Ag-decorated Σ5(001) twist GB in fcc-Rh, substituted for Rh, areal solute concentration 2.77 atoms/nm² by r2SCAN -> nearest-neighbour Ag–Rh spacing (minimum) 2.78 angstrom, Bader charge of the Ag solute 0.08 e, GB expansion along the plane normal, referenced to the clean GB 0.05 angstrom